{"formula": "Cu2InTeS2", "sg": "No. 9", "xc": "r²SCAN", "shear modulus [GPa]": 20.9, "elastic modulus [GPa]": 56.9, "Poisson's ratio": 0.36, "density ρ [g cm⁻³]": 5.36, "bulk modulus (K) [GPa]": 68.0, "universal anisotropy index A^U": 1.2}
{"formula": "Rb2Cu2CrS4", "sg": "P42/mcm", "xc": "r²SCAN", "effective mass of holes in the a–b plane [m_0]": 0.85, "hole effective mass along c [m_0]": 6.8}
{"formula": "BiCdO2Br", "sg": "No. 11", "xc": "r2SCAN+rVV10", "mean atomic volume [Å³ per atom]": 19.7}
{"formula": "Zr3Ni2PtAl3", "sg": "P-62m", "xc": "r²SCAN", "resistivity × MFP, worst axis [×10⁻¹⁶ Ω m²]": 24.5}